Calculated properties

crystal; symmetry; system; theory; remark; result
SrCd2As2; P-3m1; +1% uniaxial strain along [1-100]; optB88-vdW; "doubtful: the differences between the cells may be largely numerical noise or rounding; without LO-TO splitting"; highest optical phonon frequency at Γ 167 1/cm
Ga₆P₅As; R3, no. 146; -; GFN1-xTB (tight binding); -; atomic volume 22.7 A^3/atom